First-principles data

When an Au_{Co} center (site 1 of 4) in Co₄Si₅ (P2₁/m, monoclinic) (1 in 16) is calculated with OFR2 (remark: doubtful: it includes the strain energy of another functional's geometry), the substitutional energy is 1.60 eV.

When the Ca₃Au₂AgIn₃(101̄0) surface (P6̄2m, hexagonal) (13.7 Å film) is calculated with r²SCAN, the computed band gap is 0.00 eV.

We ran HSE06 on a Sn_{Al} center (9-fold site) in La₃NiAl₅ (P31m, trigonal) (1 in 15) and found that its electronic DOS in a window of about ±0.4 eV centered on the Fermi energy is 0.416 states/eV per atom.

We ran r²SCAN on a V_{Ga} (q = 0) center (site 1 of 5) in Ga₇AlSb₈ (Pmm2, orthorhombic) (32-atom cell) and found that its average outward movement of the atoms coordinating the defect site is -0.220 Å and its largest host-atom relaxation distance is 0.232 Å.